{"compound": "elemental silicon (Si)", "system": "substitutional Ir dopant, neutral, 1 unpaired electron", "method": "DFT-r2SCAN", "remark": "rough, as its electronic state depends on the k-points", "on-site force constant of Ir along the softest direction [eV/Å²]": 17.4, "middle eigenvalue of the on-site force-constant matrix of Ir [eV/Å²]": 17.4, "largest eigenvalue of the on-site force-constant matrix of Ir [eV/Å²]": 19.9}